| Formula | Space group | Method | Shear modulus [GPa] | Young's modulus [GPa] | Poisson ratio | Density [g/cm³] | Hydrostatic bulk modulus [GPa] | Universal anisotropy index |
|---|---|---|---|---|---|---|---|---|
| RhPtGa₃ | Immm | DFT (r2SCAN) | 43.1 | 118 | 0.37 | 10.7 | 155 | 0.89 |